r2SCAN+rVV10 predicts that Sr2Bi (space group No. 139) has a nearest neighbours (Sr–Bi) of 3.37 Å.

DFT (r2SCAN) predicts that Gd(OH)3 (space group P63/m) has a bulk over shear modulus of 2.51, a longitudinal sound speed of 4.68 km/s, a transverse sound speed of 2.39 km/s, a mean sound speed of 2.67 km/s, a Debye temperature of 383 K and a minimum lattice thermal conductivity of 1.2 W/(m K).

DFT (r2SCAN) predicts that Li2AgAl2 (space group No. 166) has an electrons per atom (filled shells, Ag 4d) of 9.7, a band centre from the Fermi level (filled shells, Ag 4d) of -6.06 eV, an electrons per atom (filled shells, Al 3p) of 2.7 and a band centre from the Fermi level (filled shells, Al 3p) of -3.07 eV.

DFT (r2SCAN) gives ordered Mg0.7Zn0.3 (space group No. 12) a mean Bader charge (Mg) of 1.29 e and a mean Bader charge (Zn) of -3.00 e.

DFT (r2SCAN) gives Mg2Au3Al2 (space group C2/m) (remark: metallic, and in good metals electrons carry most of the heat) a bulk over shear modulus of 3.88, a longitudinal sound speed of 3.67 km/s, a transverse sound speed of 1.61 km/s, a mean sound speed of 1.82 km/s, a Debye temperature of 206 K and a minimum lattice thermal conductivity of 0.56 W/(m K).

DFT (r2SCAN) gives Cs3SmSb2O6 (space group No. 164) (remark: 4f levels left out) an energy above hull of 0.0 meV/atom, a density of 5.39 g/cm³ and a formation energy with spin-orbit coupling of -2.112 eV/atom.

DFT (r2SCAN) predicts that Ni3Rh3Pt (space group R-3) has a states at the Fermi level per eV per atom of its element (Ni 3d) of 1.11, a states at the Fermi level per eV per atom of its element (Rh 4d) of 1.17 and a states at the Fermi level per eV per atom of its element (Pt 5d) of 0.69.

DFT (r2SCAN) gives Au7Al5 (space group No. 12) a bulk modulus of 100 GPa.

DFT (r2SCAN) gives Mg3Ni2PtIn3 (space group No. 189) a permittivity at 633 nm (ε1) of -2.1 and a permittivity at 633 nm (ε2) of 20.

r2SCAN+U predicts that NaInNpBr6 (space group No. 163) has a volume of 36.7 Å³ per atom.

DFT (r2SCAN) predicts that SrSn2 (space group No. 186) has a theoretical band gap of 0.00 eV.

DFT (r2SCAN) predicts that Pt2In14Ga3O8F15 (space group No. 148) has a mean Bader basin volume (Pt) of 26.8 Å³, a mean Bader basin volume (In) of 18.8 Å³, a mean Bader basin volume (Ga) of 8.0 Å³, a mean Bader basin volume (O) of 13.6 Å³ and a mean Bader basin volume (F) of 14.5 Å³.

DFT (r2SCAN) gives ordered LaIn2.5Ga0.5 (space group No. 38) a bulk modulus of 57 GPa.

DFT (r2SCAN) predicts that Li3AuSe2 (space group Ibam) has an energy above hull of 2 meV/atom, a cohesive energy of 3.29 eV/atom, a density of 5.32 g/cm³ and a formation energy with spin-orbit coupling of -1.084 eV/atom.

DFT (r2SCAN) gives AgPtScO4 (space group No. 74) a mean Bader basin volume (Ag) of 20.2 Å³, a mean Bader basin volume (Pt) of 13.4 Å³, a mean Bader basin volume (Sc) of 8.6 Å³ and a mean Bader basin volume (O) of 12.1 Å³.

DFT (r2SCAN) predicts that Y2Ti3O9 (space group Pnma) has a volume of 11.7 Å³ per atom.

r2SCAN+rVV10 gives Cs4Y3NpTe8 (space group No. 166) an electrons per atom (filled shells, Te 5s) of 1.7, a band centre from the valence band top (filled shells, Te 5s) of -10.72 eV, an electrons per atom (filled shells, Te 5p) of 4.8 and a band centre from the valence band top (filled shells, Te 5p) of -2.18 eV.

r2SCAN+U gives Mg2MnO3 (space group No. 71) a mean Bader basin volume (Mg) of 4.6 Å³, a mean Bader basin volume (Mn) of 9.2 Å³ and a mean Bader basin volume (O) of 13.7 Å³.

DFT (r2SCAN) gives Sc2NbCu (space group P4/mmm) a plasma frequency of 4.14 eV, a rms Fermi velocity of 3.97 ×10⁵ m/s, a resistivity times mean free path of 11.9 ×10⁻¹⁶ Ω m², a lowest plasma frequency of 3.73 eV, a highest plasma frequency of 4.33 eV and a resistivity times mean free path along best axis of 11.0 ×10⁻¹⁶ Ω m².

r2SCAN+rVV10 predicts that C20H17F5N2O2 (space group No. 1) has a hole mass (along a) of 2.9 m_e.

DFT (r2SCAN) gives Y2ThRu3 (space group P-3m1) a theoretical band gap with spin-orbit coupling of 0.00 eV.

DFT (r2SCAN) predicts that RbTlNpF6 (space group P-31c) has a nearest neighbours (Np–F) of 2.17 Å, a nearest neighbours (Tl–F) of 2.79 Å and a nearest neighbours (Rb–F) of 2.86 Å.

hybrid DFT (HSE06) predicts that tetragonal MgMn2O4 has a theoretical least direct gap of 3.22 eV.

DFT (r2SCAN) predicts that NaNbF5 (space group C2/c) has a theoretical least direct gap of 0.75 eV.